Computed values

GaN (P63mc) at a doping level of 2.7×10²¹ cm⁻³ (6.25% substitution of N by As), periodic charge-neutral doping, pristine r2SCAN lattice constants, SOC not included | r²SCAN (remark: not checked against measurements; the valence band edge is ill-defined) | calculated mean energy of the As p level in the gap (above the valence band edge): 0.52 eV | calculated bottom of the As p level in the gap (above the valence band edge): -0.11 eV | calculated top of the As p level in the gap (above the valence band edge): 1.18 eV | filling of the As p level in the gap: 100 % | share on As of the As p level in the gap: 29 %